Compound	Symmetry	System	Theory	Remark	Mean outward shift of the defect site's first shell of neighbours [Å]	Largest shift of a host atom [Å]
CoSiSr	P4/nmm, #129	neutral vacant Si site (Vac_Si), calculated in a cell of 24 atoms	DFT-r2SCAN	-	-0.032	0.096
F6NiZr	R-3, #148	neutral vacant Zr site (Vac_Zr), calculated in a cell of 32 atoms	DFT-r2SCAN	-	0.247	0.249
Pd12Sc3Sn	P4/mmm, #123	neutral vacant Pd site (Vac_Pd) (site 3 of 5), calculated in a cell of 32 atoms	DFT-r2SCAN	-	-0.030	0.052
SrLa2P	Cm	neutral P vacancy, 36-atom cell	DFT-r2SCAN	-	-0.031	0.067
CaPbS4Sr2	P2/m, #10	neutral Ca on the Sr site (Ca_Sr) (site 1 of 2), calculated in a cell of 32 atoms	DFT-HSE06	-	-0.070	0.078
Zn8S3Te5	Pm	neutral Zn vacancy (site 7 of 8), 32-atom cell	DFT-r2SCAN	-	0.044	0.185
Nb5Si6Ti5	Cm, #8	neutral vacant Si site (Vac_Si) (site 2 of 4), calculated in a cell of 48 atoms	DFT-r2SCAN	-	0.000	0.204
As2HfMnO8	I-4m2, #119	neutral vacant As site (Vac_As) (site 2 of 2), calculated in a cell of 36 atoms	DFT-r2SCAN	not the ground state; doubtful	0.434	0.763
Si5Sr3	P31m, #157	neutral vacant Si site (Vac_Si) (8-fold site), calculated in a cell of 48 atoms	DFT-r2SCAN	-	0.061	0.147
Al8BaCa3	P3m1, #156	neutral Ca on the Al site (Ca_Al) (site 2 of 4), calculated in a cell of 36 atoms	DFT-r2SCAN	-	0.124	0.144
Cu2PdTi2	P4/nmm, #129	neutral vacant Ti site (Vac_Ti) (10-fold site), calculated in a cell of 40 atoms	DFT-r2SCAN	-	-0.070	0.120
PtCuAl6	P4/mmm	neutral Cu-on-Al antisite (site 1 of 3), 32-atom cell	DFT-r2SCAN	-	-0.032	0.063
MoN4W3	Pmn21, #31	neutral vacant N site (Vac_N) (next to 1 Mo and 5 W), calculated in a cell of 32 atoms	DFT-r2SCAN	-	-0.029	0.070
MoN4Ta2W	P3m1, #156	neutral W on the Ta site (W_Ta) (site 2 of 2), calculated in a cell of 32 atoms	DFT-r2SCAN	-	-0.009	0.081
Ge6Ni5Ti5	Pm, #6	neutral Ge on the Ni site (Ge_Ni) (site 2 of 4), calculated in a cell of 32 atoms	DFT-r2SCAN	-	0.139	0.456
Cd5MgSTe5	P3m1, #156	neutral vacant Te site (Vac_Te) (site 4 of 5), calculated in a cell of 36 atoms	DFT-r2SCAN	-	-0.606	1.026
In4NP3	Amm2, #38	neutral vacant N site (Vac_N), calculated in a cell of 32 atoms	DFT-r2SCAN	-	0.191	0.507
Lu5OSn3	Fmmm, #69	neutral vacant Lu site (Vac_Lu) (site 1 of 3), calculated in a cell of 36 atoms	DFT-r2SCAN	-	-0.044	0.132
Ag4Mg8Y	C2/m, #12	neutral vacant Mg site (Vac_Mg) (14-fold site), calculated in a cell of 26 atoms	DFT-r2SCAN	-	-0.004	0.174
Si2GeSn	P-3m1	neutral Si vacancy (next to 3 Ge and 1 Si), 32-atom cell	DFT-r2SCAN	-	-0.007	0.340
MnBiS2Br	C2/m	neutral Bi-on-S antisite (3-fold site), 30-atom cell	DFT-r2SCAN	not the ground state	0.192	0.276
Cs4HCl2Br	P2/m	neutral Cs vacancy (next to 2 Br, 3 Cl and 1 H), 32-atom cell	DFT-r2SCAN	-	0.192	0.338
WMoSe3Te	P-6m2	neutral Se vacancy (site 1 of 3), 48-atom cell	r2SCAN+rVV10	-	-0.038	0.044
Ba2Ga3Si	Fmmm, #69	neutral Ga on the Si site (Ga_Si), calculated in a cell of 24 atoms	DFT-r2SCAN	-	0.009	0.029